Calculated properties

F-terminated monoclinic HfO2(001) (7.6 bridging F/nm²), surface Hf atom (bonded to 4 O and 2 F, and to O of the adsorbate; 0.9 Å below the adsorbate-free surface's top heavy atom) beside intact adsorbed hexafluoroacetylacetone (enol), surface coverage 0.95 nm⁻² by r²SCAN+rVV10 (remark: one of several forms of this termination; the surface is metastable, as it has a lower form; at best metastable, as a reacted form is lower) -> shortest Hf–O bond 1.94 Å, length of the longest hafnium–oxygen bond 2.41 Å, shortest Hf–F bond 2.09 Å, length of the longest hafnium–fluorine bond 2.19 Å, Hf–O bond length to the adsorbate 2.06 Å